Calculated properties

According to SevenNet-l3i5 (machine-learned potential), MgAu6Zn5 [Immm] (remark: doubtful: it relaxed to a cell whose proportions differ from the given one's by over 8%) has a volume of 17 Å³/atom.